Ga7Te10 (R32), (02-21) surface by r2SCAN+rVV10 => γ<sub>surf</sub> 0.43 J/m²
MnFeSn<sub>4</sub> (101) surface (I422) by DFT (r2SCAN) => γ<sub>surf</sub> 0.71 J/m²